{"compound": "Al3 Pd1 Si2 Y3", "system": "(10-10) surface slab, about 12 Å thick, orientation given in the ordered crystal's axes, with gadolinium in place of the outermost yttrium", "method": "HSE", "average DOS within approximately ±0.2 eV of the Fermi level [states/eV per atom]": 0.208, "spin polarisation of the electronic states near the Fermi level [%]": -7.00, "maximum local spin moment [μB]": 7.137}
{"compound": "monoclinic Ga1 Ge2 V5", "space_group": "C2/c, No. 15", "system": "neutral antisite Ge on the vanadium sublattice (Ge_V) (6-fold site), 32-atom supercell, referenced to the pure elements", "method": "rev-vdW-DF2", "remark": "doubtful: it includes the strain energy of another functional's geometry", "E_form [eV]": 1.88}
{"compound": "tetragonal Fe1 Ni5(110)", "space_group": "P4/mmm, No. 123", "system": "6.9 Å slab", "method": "r2SCAN+rVV10", "net spin moment [μ_B/atom]": 1.15}
{"compound": "Sb4Te3", "space_group": "R-3m", "system": "Ca substituting for Sb (6-fold site), 1 in 16", "method": "r²SCAN", "remark": "doubtful", "cell parameter along the c axis [angstrom]": 43.37}
{"compound": "tetragonal Rh1 Ta1(001)", "space_group": "P4/nmm, No. 129", "system": "11.9 Å slab", "method": "r²SCAN", "work function [eV]": 3.68}
{"compound": "tetragonal Ag1 Ge1 In1 S4", "space_group": "I-4, No. 82", "system": "Pb incorporated on the In sublattice (Pb_In), sublattice concentration 1/5", "method": "r²SCAN", "theoretical width of the largest electronic gap close to E_F [eV]": 1.084, "theoretical gap between the highest occupied and lowest unoccupied levels [eV]": 0.072}
{"compound": "orthorhombic Cd1 Cu2 S2 Si1 Te2", "space_group": "Fmm2, No. 42", "method": "HSE", "theoretical band gap [eV]": 1.19}
{"compound": "tetragonal Ir1 Li4 O5(110)", "space_group": "I4/m, No. 87", "system": "9.4 Å slab", "method": "r²SCAN", "work function [eV]": 4.72}